DFT results

With DFT-r2SCAN, we obtain for a 2D sheet of Sb2 Sn1 Te4 (space group R3̄m) (thickness 1 layer) an electron affinity of 4.2 eV.

With HSE06@PBE, we obtain for KLuF4 (space group R-3m) a calculated widest gap near the Fermi level of 9.562 eV and a calculated gap between filled and empty levels of 9.562 eV.

With PBE+D3, we obtain for As substituting for Te in Bi2TeI (space group R-3m) (1 in 8) (remark: doubtful: it includes the strain energy of another functional's geometry) a substitution energy of 0.6 eV.

With DFT (LDA), we obtain for Cd1 Se6 Zn5 (space group P3m1) a volume of 22 Å³ per atom.

Calculations on Mn1 P1 V1 (100) (space group P4/nmm) (film thickness 8.7 Å) with DFT-PBEsol (remark: doubtful) yield a net magnetic moment of 0.5 μB per atom.

With DFT-PBEsol, we obtain for Nb2 O8 Ta1 W1 (space group Cmm2) a formation energy of -2.4 eV per atom.

Calculations on ordered Ge₀.₂₅Si₀.₇₅O₂ (010) (space group Immm) (film thickness 9.1 Å) with DFT-PBE yield an electron affinity of 4.9 eV.

With DFT-PBEsol, we obtain for a neutral titanium monovacancy in Mo4 Nb2 Ti1 (space group Cm) (28-site supercell) a mean outward shift of the defect site's first shell of neighbours of -0.012 Å and a largest shift of a host atom of 0.073 Å.

With DFT-r2SCAN, we obtain for Ir1 Zr2 (101) (space group I4/mcm) (film thickness 8.5 Å) a mean distance to the nearest neighbour of 2.664 Å, a distance between the film's outermost nuclei of 7.021 Å and a shortest distance between two atoms of 2.634 Å.

With WC, we obtain for C3 Hf4 N1 (space group Pm3̄m) a volume of 12 Å³ per atom.

Calculations on BaSrScNbO6 (space group P4/nmm) with revPBE (remark: doubtful: it includes the strain energy of another functional's geometry) yield a formation energy of -3.0 eV per atom.

Experiment gives Ti (phase not stated) a mean surface energy of 1.7 J/m² (high temperature, printed temperature unit doubtful). With DFT-PBEsol, we obtain for the (001) surface of Ti (space group Fm-3m) (14.2 Å film) a surface energy of 1.8 J/m².